Calculated properties

* BeH2 (space group #136): r²SCAN, harmonic lowest optical phonon at Γ (negative if imaginary) by r2SCAN 266 cm⁻¹, highest phonon at Γ without the LO shift by r2SCAN 1777 cm⁻¹, lowest phonon among the waves that double the cell (negative if imaginary) by r2SCAN 129 cm⁻¹, most imaginary phonon (negative, or 0 if there is none) by r2SCAN 0 cm⁻¹, top of the phonon spectrum by r2SCAN 1777 cm⁻¹, mean phonon frequency by r2SCAN 911 cm⁻¹
* CsUO3 (space group #221): harmonic phonons (r²SCAN, with PBEsol+U's Born charges) lowest optical phonon at Γ (negative if imaginary) by r2SCAN 115 cm⁻¹, highest phonon at Γ without the LO shift by r2SCAN 311 cm⁻¹, lowest phonon among the waves that double the cell (negative if imaginary) by r2SCAN -127 cm⁻¹, most imaginary phonon (negative, or 0 if there is none) by r2SCAN -127 cm⁻¹, top of the phonon spectrum by r2SCAN 732 cm⁻¹, frequency of the octahedra's tilt by r2SCAN (negative if imaginary) 195 cm⁻¹
* Sc3TiCo4 (space group #229): r²SCAN, harmonic lowest optical phonon at Γ (negative if imaginary) by r2SCAN 119 cm⁻¹, highest phonon at Γ without the LO shift by r2SCAN 296 cm⁻¹, lowest phonon among the waves that double the cell (negative if imaginary) by r2SCAN 107 cm⁻¹, most imaginary phonon (negative, or 0 if there is none) by r2SCAN 0 cm⁻¹, top of the phonon spectrum by r2SCAN 315 cm⁻¹, mean phonon frequency by r2SCAN 197 cm⁻¹
* Ni3SiH (space group #167): r²SCAN, harmonic lowest optical phonon at Γ (negative if imaginary) by r2SCAN -26 cm⁻¹, highest phonon at Γ without the LO shift by r2SCAN 957 cm⁻¹, lowest phonon among the waves that double the cell (negative if imaginary) by r2SCAN -36 cm⁻¹, most imaginary phonon (negative, or 0 if there is none) by r2SCAN -36 cm⁻¹, top of the phonon spectrum by r2SCAN 957 cm⁻¹